lutetium dodecaboride (LuB<sub>12</sub>) [Fm-3m], r2SCAN structure by PBEsol + Boltzmann transport with a constant mean free path (remark: the same calculation in r2SCAN missed its lab check) → ordinary weak-field Hall coefficient at 295 K (negative if electron-like) -4.66 ×10⁻¹⁰ m³/C
Sc3Ni4Ge4 [Immm], r2SCAN structure, axes a < b < c by r²SCAN + Boltzmann transport with a constant mean free path (remark: this method missed its lab check; the bands' parts of the mean Hall coefficient nearly cancel, so unequal scattering could change even its sign) → ordinary weak-field Hall coefficient at 295 K (negative if electron-like) (field along a) 1.18 ×10⁻¹⁰ m³/C, ordinary weak-field Hall coefficient at 295 K (negative if electron-like) (field along b) 1.74 ×10⁻¹⁰ m³/C, ordinary weak-field Hall coefficient at 295 K (negative if electron-like) (field along c) 0.202 ×10⁻¹⁰ m³/C, ordinary weak-field Hall coefficient at 295 K (negative if electron-like) (averaged over directions) 1.04 ×10⁻¹⁰ m³/C
Nb<sub>3</sub>B<sub>3</sub>C [Cmcm], r2SCAN structure, axes c < a < b by HSE06 + Boltzmann transport with a constant relaxation time (remark: the same calculation in r2SCAN missed its lab check on Hall coefficients for a constant mean free path; so anisotropic that a polycrystal's value can lie far from the mean) → ordinary weak-field Hall coefficient at 295 K (negative if electron-like) (field along a) -7.39 ×10⁻¹⁰ m³/C, ordinary weak-field Hall coefficient at 295 K (negative if electron-like) (field along b) -2.56 ×10⁻¹⁰ m³/C, ordinary weak-field Hall coefficient at 295 K (negative if electron-like) (field along c) -5.12 ×10⁻¹⁰ m³/C, ordinary weak-field Hall coefficient at 295 K (negative if electron-like) (averaged over directions) -5.02 ×10⁻¹⁰ m³/C
SrCd2 [Imma], r2SCAN structure, axes a < b < c by r²SCAN + Boltzmann transport with a constant mean free path (remark: this method missed its lab check; the bands' parts of the mean Hall coefficient nearly cancel, so unequal scattering could change even its sign) → ordinary weak-field Hall coefficient at 295 K (negative if electron-like) (field along a) -2.27 ×10⁻¹⁰ m³/C, ordinary weak-field Hall coefficient at 295 K (negative if electron-like) (field along b) 2.39 ×10⁻¹⁰ m³/C, ordinary weak-field Hall coefficient at 295 K (negative if electron-like) (field along c) 0.784 ×10⁻¹⁰ m³/C, ordinary weak-field Hall coefficient at 295 K (negative if electron-like) (averaged over directions) 0.301 ×10⁻¹⁰ m³/C
hafnium diphosphide (HfP<sub>2</sub>) [Pnma], r2SCAN structure, axes b < a < c by r²SCAN+SOC + Boltzmann transport with a constant mean free path (remark: the same calculation in r2SCAN missed its lab check; the mean Hall coefficient's sign depends on the scattering that is assumed; so anisotropic that a polycrystal's value can lie far from the mean) → ordinary weak-field Hall coefficient at 295 K (negative if electron-like) (field along a) 35.4 ×10⁻¹⁰ m³/C, ordinary weak-field Hall coefficient at 295 K (negative if electron-like) (field along b) -44.6 ×10⁻¹⁰ m³/C, ordinary weak-field Hall coefficient at 295 K (negative if electron-like) (field along c) 2.02 ×10⁻¹⁰ m³/C, ordinary weak-field Hall coefficient at 295 K (negative if electron-like) (averaged over directions) -2.38 ×10⁻¹⁰ m³/C
PdBi<sub>2</sub> [I4/mmm], r2SCAN structure by PBEsol + Boltzmann transport with a constant mean free path (remark: the same calculation in r2SCAN missed its lab check; without dispersion, so weakly bound layers or chains may lie too far apart; the lattice has imaginary phonons at 295 K in one or more functionals) → ordinary weak-field Hall coefficient at 295 K (negative if electron-like) (field along a) -2.05 ×10⁻¹⁰ m³/C, ordinary weak-field Hall coefficient at 295 K (negative if electron-like) (field along c) -3.09 ×10⁻¹⁰ m³/C, ordinary weak-field Hall coefficient at 295 K (negative if electron-like) (averaged over directions) -2.40 ×10⁻¹⁰ m³/C
La3Pd4Si4 [Immm], r2SCAN structure, axes a < b < c by r²SCAN+SOC + Boltzmann transport with a constant relaxation time (remark: the same calculation in r2SCAN missed its lab check on Hall coefficients for a constant mean free path; so anisotropic that a polycrystal's value can lie far from the mean) → ordinary weak-field Hall coefficient at 295 K (negative if electron-like) (field along a) 4.08 ×10⁻¹⁰ m³/C, ordinary weak-field Hall coefficient at 295 K (negative if electron-like) (field along b) 1.47 ×10⁻¹⁰ m³/C, ordinary weak-field Hall coefficient at 295 K (negative if electron-like) (field along c) -2.25 ×10⁻¹⁰ m³/C, ordinary weak-field Hall coefficient at 295 K (negative if electron-like) (averaged over directions) 1.10 ×10⁻¹⁰ m³/C
Ti<sub>2</sub>Ga<sub>3</sub> [P4/m], r2SCAN structure by LAK + Boltzmann transport with a constant relaxation time (remark: the same calculation in r2SCAN missed its lab check on Hall coefficients for a constant mean free path; the mean Hall coefficient's sign depends on the scattering that is assumed) → ordinary weak-field Hall coefficient at 295 K (negative if electron-like) (field along a) 1.30 ×10⁻¹⁰ m³/C, ordinary weak-field Hall coefficient at 295 K (negative if electron-like) (field along c) -0.944 ×10⁻¹⁰ m³/C, ordinary weak-field Hall coefficient at 295 K (negative if electron-like) (averaged over directions) 0.554 ×10⁻¹⁰ m³/C
Pd<sub>2</sub>Tl [Pnma], r2SCAN structure, axes b < a < c by LAK + Boltzmann transport with a constant relaxation time (remark: the same calculation in r2SCAN missed its lab check on Hall coefficients for a constant mean free path; so anisotropic that a polycrystal's value can lie far from the mean) → ordinary weak-field Hall coefficient at 295 K (negative if electron-like) (field along a) -0.221 ×10⁻¹⁰ m³/C, ordinary weak-field Hall coefficient at 295 K (negative if electron-like) (field along b) -2.22 ×10⁻¹⁰ m³/C, ordinary weak-field Hall coefficient at 295 K (negative if electron-like) (field along c) 2.46 ×10⁻¹⁰ m³/C, ordinary weak-field Hall coefficient at 295 K (negative if electron-like) (averaged over directions) 0.005 ×10⁻¹⁰ m³/C
MgHg2 [I4/mmm], r2SCAN structure by PBEsol + Boltzmann transport with a constant mean free path (remark: the same calculation in r2SCAN missed its lab check; a component's sign depends on the scattering that is assumed) → ordinary weak-field Hall coefficient at 295 K (negative if electron-like) (field along a) 0.678 ×10⁻¹⁰ m³/C, ordinary weak-field Hall coefficient at 295 K (negative if electron-like) (field along c) -1.95 ×10⁻¹⁰ m³/C, ordinary weak-field Hall coefficient at 295 K (negative if electron-like) (averaged over directions) -0.197 ×10⁻¹⁰ m³/C
tetragonal tungsten monoboride, r2SCAN structure by r²SCAN+SOC + Boltzmann transport with a constant relaxation time (remark: the same calculation in r2SCAN missed its lab check on Hall coefficients for a constant mean free path) → ordinary weak-field Hall coefficient at 295 K (negative if electron-like) (field along a) -1.44 ×10⁻¹⁰ m³/C, ordinary weak-field Hall coefficient at 295 K (negative if electron-like) (field along c) -0.438 ×10⁻¹⁰ m³/C, ordinary weak-field Hall coefficient at 295 K (negative if electron-like) (averaged over directions) -1.10 ×10⁻¹⁰ m³/C
ScAu2 [I4/mmm], r2SCAN structure by r²SCAN + Boltzmann transport with a constant mean free path (remark: this method missed its lab check; the mean Hall coefficient's sign depends on the scattering that is assumed) → ordinary weak-field Hall coefficient at 295 K (negative if electron-like) (field along a) -1.20 ×10⁻¹⁰ m³/C, ordinary weak-field Hall coefficient at 295 K (negative if electron-like) (field along c) 3.17 ×10⁻¹⁰ m³/C, ordinary weak-field Hall coefficient at 295 K (negative if electron-like) (averaged over directions) 0.257 ×10⁻¹⁰ m³/C
YMgGa [P-62m], r2SCAN structure by LAK + Boltzmann transport with a constant mean free path (remark: the same calculation in r2SCAN missed its lab check; the mean Hall coefficient's sign depends on the scattering that is assumed; so anisotropic that a polycrystal's value can lie far from the mean) → ordinary weak-field Hall coefficient at 295 K (negative if electron-like) (field along a) -64.3 ×10⁻¹⁰ m³/C, ordinary weak-field Hall coefficient at 295 K (negative if electron-like) (field along c) 69.0 ×10⁻¹⁰ m³/C, ordinary weak-field Hall coefficient at 295 K (negative if electron-like) (averaged over directions) -19.9 ×10⁻¹⁰ m³/C
RbTe<sub>6</sub> [C2/c], r2SCAN structure, axes b < a < c by HSE06 + Boltzmann transport with a constant relaxation time (remark: the same calculation in r2SCAN missed its lab check on Hall coefficients for a constant mean free path; without dispersion, so weakly bound layers or chains may lie too far apart; so anisotropic that a polycrystal's value can lie far from the mean; numerically unsure, as it hardly conducts in one direction) → ordinary weak-field Hall coefficient at 295 K (negative if electron-like) (averaged over directions) 50.1 ×10⁻¹⁰ m³/C
CaNiIn4 [Cmcm], r2SCAN structure, axes a < c < b by LAK + Boltzmann transport with a constant mean free path (remark: the same calculation in r2SCAN missed its lab check) → ordinary weak-field Hall coefficient at 295 K (negative if electron-like) (field along a) 1.16 ×10⁻¹⁰ m³/C, ordinary weak-field Hall coefficient at 295 K (negative if electron-like) (field along b) 0.486 ×10⁻¹⁰ m³/C, ordinary weak-field Hall coefficient at 295 K (negative if electron-like) (field along c) 4.22 ×10⁻¹⁰ m³/C, ordinary weak-field Hall coefficient at 295 K (negative if electron-like) (averaged over directions) 1.95 ×10⁻¹⁰ m³/C
RhP3 [Im-3], r2SCAN structure by r²SCAN + Boltzmann transport with a constant relaxation time (remark: this method missed its lab check on Hall coefficients for a constant mean free path; its Fermi surface is small, so slight doping could change this greatly; the mean Hall coefficient's sign depends on the scattering that is assumed) → ordinary weak-field Hall coefficient at 295 K (negative if electron-like) 383 ×10⁻¹⁰ m³/C
SrPb [Cmcm], r2SCAN structure, axes c < a < b by r²SCAN+SOC + Boltzmann transport with a constant relaxation time (remark: the same calculation in r2SCAN missed its lab check on Hall coefficients for a constant mean free path; a component's sign depends on the scattering that is assumed; so anisotropic that a polycrystal's value can lie far from the mean) → ordinary weak-field Hall coefficient at 295 K (negative if electron-like) (field along a) -16.2 ×10⁻¹⁰ m³/C, ordinary weak-field Hall coefficient at 295 K (negative if electron-like) (field along b) 9.66 ×10⁻¹⁰ m³/C, ordinary weak-field Hall coefficient at 295 K (negative if electron-like) (field along c) -5.25 ×10⁻¹⁰ m³/C, ordinary weak-field Hall coefficient at 295 K (negative if electron-like) (averaged over directions) -3.93 ×10⁻¹⁰ m³/C
Ba<sub>7</sub>Al<sub>13</sub> [P-3m1], r2SCAN structure by LAK + Boltzmann transport with a constant relaxation time (remark: the same calculation in r2SCAN missed its lab check on Hall coefficients for a constant mean free path; a component's sign depends on the scattering that is assumed; so anisotropic that a polycrystal's value can lie far from the mean) → ordinary weak-field Hall coefficient at 295 K (negative if electron-like) (field along a) 6.29 ×10⁻¹⁰ m³/C, ordinary weak-field Hall coefficient at 295 K (negative if electron-like) (field along c) -2.69 ×10⁻¹⁰ m³/C, ordinary weak-field Hall coefficient at 295 K (negative if electron-like) (averaged over directions) 3.30 ×10⁻¹⁰ m³/C
hcp cesium, r2SCAN structure by PBEsol + Boltzmann transport with a constant relaxation time (remark: the same calculation in r2SCAN missed its lab check on Hall coefficients for a constant mean free path) → ordinary weak-field Hall coefficient at 295 K (negative if electron-like) (field along a) -7.48 ×10⁻¹⁰ m³/C, ordinary weak-field Hall coefficient at 295 K (negative if electron-like) (field along c) -6.25 ×10⁻¹⁰ m³/C, ordinary weak-field Hall coefficient at 295 K (negative if electron-like) (averaged over directions) -7.07 ×10⁻¹⁰ m³/C
ScPtP [Pnma], r2SCAN structure, axes b < a < c by PBEsol + Boltzmann transport with a constant relaxation time (remark: the same calculation in r2SCAN missed its lab check on Hall coefficients for a constant mean free path) → ordinary weak-field Hall coefficient at 295 K (negative if electron-like) (field along a) 28.0 ×10⁻¹⁰ m³/C, ordinary weak-field Hall coefficient at 295 K (negative if electron-like) (field along b) 17.3 ×10⁻¹⁰ m³/C, ordinary weak-field Hall coefficient at 295 K (negative if electron-like) (field along c) -52.9 ×10⁻¹⁰ m³/C, ordinary weak-field Hall coefficient at 295 K (negative if electron-like) (averaged over directions) -2.52 ×10⁻¹⁰ m³/C
K<sub>3</sub>Au<sub>5</sub>In [Imma], r2SCAN structure, axes a < c < b by PBEsol + Boltzmann transport with a constant mean free path (remark: the same calculation in r2SCAN missed its lab check) → ordinary weak-field Hall coefficient at 295 K (negative if electron-like) (field along a) -18.4 ×10⁻¹⁰ m³/C, ordinary weak-field Hall coefficient at 295 K (negative if electron-like) (field along b) -15.6 ×10⁻¹⁰ m³/C, ordinary weak-field Hall coefficient at 295 K (negative if electron-like) (field along c) -3.86 ×10⁻¹⁰ m³/C, ordinary weak-field Hall coefficient at 295 K (negative if electron-like) (averaged over directions) -12.6 ×10⁻¹⁰ m³/C
γ-TiCu by RPBE + Boltzmann transport with electron-phonon scattering (remark: the same calculation in r2SCAN missed its lab check on Hall coefficients for a constant mean free path) → ordinary weak-field Hall coefficient at 295 K (negative if electron-like) (field along a) 0.881 ×10⁻¹⁰ m³/C, ordinary weak-field Hall coefficient at 295 K (negative if electron-like) (field along c) 0.579 ×10⁻¹⁰ m³/C, ordinary weak-field Hall coefficient at 295 K (negative if electron-like) (averaged over directions) 0.781 ×10⁻¹⁰ m³/C, phonon-limited Hall mobility at 295 K (from the means over directions) 4.1 cm²/(V s)
TiNiSi-type LaPtSn, r2SCAN structure, axes b < a < c by PBEsol + Boltzmann transport with a constant relaxation time (remark: the same calculation in r2SCAN missed its lab check on Hall coefficients for a constant mean free path; the mean Hall coefficient's sign depends on the scattering that is assumed; so anisotropic that a polycrystal's value can lie far from the mean) → ordinary weak-field Hall coefficient at 295 K (negative if electron-like) (field along a) 7.00 ×10⁻¹⁰ m³/C, ordinary weak-field Hall coefficient at 295 K (negative if electron-like) (field along b) -4.40 ×10⁻¹⁰ m³/C, ordinary weak-field Hall coefficient at 295 K (negative if electron-like) (field along c) 4.39 ×10⁻¹⁰ m³/C, ordinary weak-field Hall coefficient at 295 K (negative if electron-like) (averaged over directions) 2.33 ×10⁻¹⁰ m³/C
LuPtGe [Pnma], r2SCAN structure, axes b < a < c by r²SCAN+SOC + Boltzmann transport with a constant relaxation time (remark: the same calculation in r2SCAN missed its lab check on Hall coefficients for a constant mean free path; so anisotropic that a polycrystal's value can lie far from the mean) → ordinary weak-field Hall coefficient at 295 K (negative if electron-like) (field along a) 6.94 ×10⁻¹⁰ m³/C, ordinary weak-field Hall coefficient at 295 K (negative if electron-like) (field along b) 1.28 ×10⁻¹⁰ m³/C, ordinary weak-field Hall coefficient at 295 K (negative if electron-like) (field along c) 3.45 ×10⁻¹⁰ m³/C, ordinary weak-field Hall coefficient at 295 K (negative if electron-like) (averaged over directions) 3.89 ×10⁻¹⁰ m³/C
CsCu4Se3 [P4/mmm], r2SCAN structure by LAK + Boltzmann transport with a constant relaxation time (remark: the same calculation in r2SCAN missed its lab check on Hall coefficients for a constant mean free path; so anisotropic that a polycrystal's value can lie far from the mean) → ordinary weak-field Hall coefficient at 295 K (negative if electron-like) (field along a) 6.88 ×10⁻¹⁰ m³/C, ordinary weak-field Hall coefficient at 295 K (negative if electron-like) (field along c) 5.49 ×10⁻¹⁰ m³/C, ordinary weak-field Hall coefficient at 295 K (negative if electron-like) (averaged over directions) 6.41 ×10⁻¹⁰ m³/C
AuAl [P21/m], r2SCAN structure, axes b < a < c by LAK + Boltzmann transport with a constant mean free path (remark: the same calculation in r2SCAN missed its lab check; a component's sign depends on the scattering that is assumed; so anisotropic that a polycrystal's value can lie far from the mean) → ordinary weak-field Hall coefficient at 295 K (negative if electron-like) (averaged over directions) 0.641 ×10⁻¹⁰ m³/C
Nb3S4 [P63/m], r2SCAN structure by r²SCAN + Boltzmann transport with a constant relaxation time (remark: this method missed its lab check on Hall coefficients for a constant mean free path; the mean Hall coefficient's sign depends on the scattering that is assumed; so anisotropic that a polycrystal's value can lie far from the mean) → ordinary weak-field Hall coefficient at 295 K (negative if electron-like) (field along a) -9.92 ×10⁻¹⁰ m³/C, ordinary weak-field Hall coefficient at 295 K (negative if electron-like) (field along c) 7.96 ×10⁻¹⁰ m³/C, ordinary weak-field Hall coefficient at 295 K (negative if electron-like) (averaged over directions) -3.96 ×10⁻¹⁰ m³/C
niobium metal (Nb), r2SCAN structure by PBEsol + Boltzmann transport with a constant mean free path (remark: the same calculation in r2SCAN missed its lab check) → ordinary weak-field Hall coefficient at 295 K (negative if electron-like) 0.955 ×10⁻¹⁰ m³/C
LuPdAl [P-62m], r2SCAN structure by r²SCAN + Boltzmann transport with a constant relaxation time (remark: this method missed its lab check on Hall coefficients for a constant mean free path; so anisotropic that a polycrystal's value can lie far from the mean) → ordinary weak-field Hall coefficient at 295 K (negative if electron-like) (field along a) 2.20 ×10⁻¹⁰ m³/C, ordinary weak-field Hall coefficient at 295 K (negative if electron-like) (field along c) 1.37 ×10⁻¹⁰ m³/C, ordinary weak-field Hall coefficient at 295 K (negative if electron-like) (averaged over directions) 1.92 ×10⁻¹⁰ m³/C
Y5Ru2 [C2/c], r2SCAN structure, axes b < c < a by r²SCAN + Boltzmann transport with a constant mean free path (remark: this method missed its lab check; the bands' parts of the mean Hall coefficient nearly cancel, so unequal scattering could change even its sign) → ordinary weak-field Hall coefficient at 295 K (negative if electron-like) (averaged over directions) -6.90 ×10⁻¹⁰ m³/C
LuPdGa2 [Cmcm], r2SCAN structure, axes a < c < b by LAK + Boltzmann transport with a constant mean free path (remark: the same calculation in r2SCAN missed its lab check) → ordinary weak-field Hall coefficient at 295 K (negative if electron-like) (field along a) 3.11 ×10⁻¹⁰ m³/C, ordinary weak-field Hall coefficient at 295 K (negative if electron-like) (field along b) 5.50 ×10⁻¹⁰ m³/C, ordinary weak-field Hall coefficient at 295 K (negative if electron-like) (field along c) 3.27 ×10⁻¹⁰ m³/C, ordinary weak-field Hall coefficient at 295 K (negative if electron-like) (averaged over directions) 3.96 ×10⁻¹⁰ m³/C
Lu<sub>2</sub>CoGa<sub>8</sub> [P4/mmm], r2SCAN structure by PBEsol + Boltzmann transport with a constant relaxation time (remark: the same calculation in r2SCAN missed its lab check on Hall coefficients for a constant mean free path; so anisotropic that a polycrystal's value can lie far from the mean) → ordinary weak-field Hall coefficient at 295 K (negative if electron-like) (field along a) -1.30 ×10⁻¹⁰ m³/C, ordinary weak-field Hall coefficient at 295 K (negative if electron-like) (field along c) -3.28 ×10⁻¹⁰ m³/C, ordinary weak-field Hall coefficient at 295 K (negative if electron-like) (averaged over directions) -1.96 ×10⁻¹⁰ m³/C